Task: estimate the r²SCAN result for Eu<sub>2</sub>Au<sub>4</sub>ZnGaIn<sub>2</sub> [C222].
Answer: bulk modulus B<sub>0</sub> 75 GPa

Q: What does HSE06 give for Al<sub>3</sub>P<sub>2</sub>As [P-4m2] (P = 1 GPa)?
A: The theoretical E<sub>g</sub>^dir is 2.104 eV.

Task: estimate the PBEsol+D3 result for MgZn5 [P-6m2].
Answer: density of states N(E) averaged over approximately E<sub>F</sub> ± 0.2 eV 0.237 states/eV per atom

Q: What does r2SCAN+rVV10 give for ordered PbSnSe<sub>0.5</sub>Te<sub>1.5</sub> [R-3m] (remark: doubtful)?
A: The hole eff. mass (directional harmonic avg.) is 0.067 mₑ.